1. S4ScTl5 (space group C2/m), two-dimensional (2D) nanosheet, 2 layers: rVV10 (remark: doubtful: the cells may differ in a second way, such as a distortion that only some of them made, so their differences needn't come from the stated change) valence band maximum below the vacuum level 4.50 eV
2. (001) IrO4Y surface (space group P21/c), 3.6 Å film: SCAN+rVV10 valence band maximum below the vacuum level 5.29 eV